clean Ge(100)-p(2×2) with buckled dimers, surface Ge atom (bonded to 3 Ge, and to Cl of the adsorbate; 0.6 Å below the adsorbate-free surface's top heavy atom; one of 4 alike) beside intact adsorbed MoOCl4, adsorption density 0.78 nm⁻²; r2SCAN on r2SCAN+rVV10 geometries (remark: at best metastable, as a reacted form is lower); Bader charge of Ge (ground state) 0.27 e; Bader charge of Ge (with the core hole, counting its charge) 0.05 e; range of the initial-state Ge 3d5/2 shifts over the like atoms (highest less lowest) 0.46 eV